Computed values

1. La<sub>3</sub>CoO<sub>7</sub> (No. 63): HSE theoretical least direct gap 0.60 eV
2. HoFeO3 (Pnma): HSE06 (on a learned potential's structures, which DFT didn't relax again where its forces were small, with any size correction from that potential's own relaxations, and in HSE06's lattice) migration barrier for interstitial Cu along the easiest path, by HSE06 0.628 eV